Simulation summary

ZrSn₂Se₃S₃, atomically thin sheet / LDA (remark: doubtful: it includes the strain energy of another functional's geometry) / mixing enthalpy ΔH_mix with respect to ZrSn₂S₆ and ZrSn₂Se₆ in the same 2D structure -6.361 meV/atom
ZrSn₂SeS₅, atomically thin sheet / MACE-MPA-0+D3(BJ) (machine-learned potential) / mixing enthalpy ΔH_mix with respect to ZrSn₂S₆ and ZrSn₂Se₆ in the same 2D structure -5.673 meV/atom